Crystal & Space group & Case & Method & κ$_{ph}$ ∥ a [W/(m K)] & Lattice thermal conductivity κ$_{l}$ in the b direction [W/(m K)] & Lattice thermal conductivity along [001] [W/(m K)] \\
\hline
Li$_{2}$BaMg(PO$_{4}$)$_{2}$ & P$\bar{3}$, trigonal & absolute temperature 600 K & r²SCAN & 2.0 & 2.0 & 1.4 \\